At the r2SCAN+rVV10 level, orthorhombic NH4RbCd2F6 (Pmn21, orthorhombic) shows an energy of formation of -1.93 eV/atom.